Calculated properties

crystal, space group, case, functional, remark, E_f [eV per atom]
SrSn0.625Zr0.375O3, No. 140, random mixed crystal, DFT-r2SCAN, "The cell didn't keep the structure that is given, since the atoms of one kind of site moved 0.33 Å together, so its values are those of a distorted form", -2.90
BaSi(PO4)2, C2/m, -, DFT-r2SCAN, -, -2.83